Simulation summary

Crystal & Case & Theory & Remark & log10 of the reactive sticking coefficient at 300 °C, neglecting site blocking by the layer \\
\hline
the reaction CH3OH* → CH2OH* + H* on Ru(0001) precovered with 1.3 dmbd per nm² & 1.59 nm² cell, dmbd: 2,3-dimethylbutadiene & harmonic transition-state theory on rev-vdW-DF2 & this method missed its lab check on clean surfaces' barriers; any barrier to entering the layer is left out & -3.6 \\
reaction HCOOH* → HCO* + OH* on Ir(211) precovered with 1.6 (Cp) per nm² & slab cell with a surface area of 1.82 nm² & harmonic transition-state theory on optB88-vdW//rev-vdW-DF2 & the same calculation in rev-vdW-DF2 missed its lab check on clean surfaces' barriers; any barrier to entering the layer is left out & 0.0 \\
reaction MoCp(CO)2(NO)* → MoCp(CO)2* + NO* on Mo(110) precovered with 9.1 CO per nm² & slab cell with a surface area of 1.75 nm² & harmonic transition-state theory on optB88-vdW//rev-vdW-DF2 & the same calculation in rev-vdW-DF2 missed its lab check on clean surfaces' barriers; the barrier may be too high, as the path starts above the reactants' lowest state; the saddle has no imaginary mode on a rigid slab; a lower path, on which other bonds change too, may exist; any barrier to entering the layer is left out; may be too fast, as any rise to the separated fragments isn't counted & 0.0 \\